| Formula | Symmetry | Case | Method | Remark | Result |
|---|---|---|---|---|---|
| amorphous SiO<sub>2</sub> with 4.1 OH/nm² | - | reaction O-SiH2(NEt2)* → O-SiH2(NHEt)* + CH2=CH2 (alkene elimination; following O-H* + SiH2(NEt2)2 → O-SiH2(NEt2)* + HNEt2; the grafted Si is bonded to one O of the surface), 1.45 nm² cell | r2SCAN+rVV10 | one patch of a glass that a learned potential made | d(O–H) at the TS (bond formed) 1.25 Å; d(N–H) at the TS (bond formed) 1.02 Å; transition-state interatomic distance of the N–C bond broken in the reaction 2.12 Å; transition-state interatomic distance of the C–H bond broken in the reaction 1.35 Å; transition-state interatomic distance of the O–H bond broken in the reaction 1.91 Å; lower bound on the imaginary frequency of the transition state 996 cm-1 |
| CsCl-type RuSi(110) slab with one Ag-for-Ru substitution 2.2 Å below its Ru/Si-terminated surface | - | - | RPBE on rescaled rev-vdW-DF2 geometries | the same calculation in rev-vdW-DF2 missed its lab check on pure metals | E<sub>f</sub>(Ag_Ru) with respect to solid Ag and Ru 2.56 eV |
| substitutional F at the O site in amorphous InGaZnO<sub>4</sub> quenched at 270 K/ps | - | at an O site originally bonded to Ga at 1.80 Å, In at 2.16 Å, In at 2.17 Å, Fermi level at the conduction band minimum, against ½F2 and ½O2 | r2SCAN meta-GGA | a learned potential made the glass; not checked against measurements; one site in one model | formation energy of the defect in the +1 charge state -0.70 eV |
| zinc-blende GeSi | - | erbium-on-silicon substitution | r2SCAN meta-GGA | - | d<sub>NN</sub>(Er–Ge) at q = +1 2.67 Å; erbium displacement from the lattice site in the +1 charge state 1.02 Å; d<sub>NN</sub>(Er–Ge) at q = 0 2.68 Å; erbium displacement from the lattice site in the 0 charge state 0.96 Å; d<sub>NN</sub>(Er–Ge) at q = -1 2.72 Å; erbium displacement from the lattice site in the -1 charge state 1.03 Å |
| gaseous arsenic trichloride (AsCl3) | - | Cl atom (bonded to As; one of 3 alike), isolated molecule | r2SCAN ΔSCF on r2SCAN+rVV10 geometries | its lab check passed, but lacked some of these elements | Cl 2p3/2 BE (vs. E<sub>vac</sub>, one-point calibration to experiment) 206.03 eV; Cl 2p3/2 BE shift (reference: Cl attached to H in HCl vapor) -1.36 eV; Cl 2p3/2 BE shift, initial-state part (reference: Cl bonded to H in gas-phase HCl) 0.24 eV; final-state contribution to the Cl 2p3/2 core-level shift relative to Cl bonded to H in gas-phase HCl -1.60 eV |
| the gas-phase oxidative addition WCp2 + H2 → WH2Cp2 | - | - | PW6B95-D3(BJ)//ωB97X-D3(BJ) | the same calculation in ωB97M-V missed its lab check on activation energies; spin-contaminated; strong spin-orbit coupling is left out | enthalpy of activation at 298 K (singlet pathway, from separated reactants) 34.2 kJ mol⁻¹ |
| CH<sub>2</sub>C(NH<sub>2</sub>)NH<sub>2</sub> adsorbed on the Ni/Si-terminated NiSi(111) surface | - | - | rev-vdW-DF2 | - | change in zero-point energy upon adsorption 0.06 eV; net Bader charge of the adsorbate -1.24 e; work-function difference between the surface with and without the adsorbate, one adsorbate per 1.16 nm² -0.81 eV; highest adsorbate normal-mode frequency (harmonic approximation) 3470 cm-1 |
| Rh | Fm-3m | under a constant hydrostatic pressure of 8 GPa, in shear on (111) along [11-2], other stresses relaxed, stress and strain counted from the hydrostatic state | r2SCAN meta-GGA | - | lowest phonon frequency at 12.2% shear strain (small-supercell wavevectors, translational modes excluded, negative if imaginary) 1.33 THz |